Simulation summary

amorphous Si3N4 with 4.3 NH2 and 4.3 NH per nm², etch step (*N)2SiF2 + H2O(g) → (*N)SiF2(OH) + *NH (H2O breaking the Si-N back bond; once the site has reacted with 1 HF), at the Si that starts bonded to F at 1.59, F at 1.60, N at 1.72 and N at 1.73 Å, whose 1.72 Å bond breaks, 1.16 nm² cell by HSE06-D3(BJ)//r2SCAN+rVV10 (remark: its edge-sharing tetrahedra may be unusually reactive; one patch of a glass that a learned potential made; one site of one small amorphous model; the surface is metastable, as it has a lower form) -> computed band gap of the thin slab with adsorbed products, including surface states 4.71 eV